hexagonal La2O3 (P-3m1), -0.8% biaxial strain parallel to (0001) by PBEsol => energy relative to the unstrained cell 1.600 meV/atom, mean in-plane stress, positive in tension -1.941 GPa
ordered Sn0.25Si0.25Ge0.5O2 (Imm2) by LAK (remark: doubtful: it includes the strain energy of another functional's geometry) => formation energy -2.09 eV/atom